Calculated properties

According to GGA-PBEsol, LaHfP2 (R-3m) (in the SrHfP2 lattice) has a resistivity ρ at 300 K of 19.0 μΩ cm.
According to GGA-PBEsol, HfScZn2 (Fm-3m) (in the HfTiZn2 lattice) has a resistivity ρ at 300 K of 37.8 μΩ cm.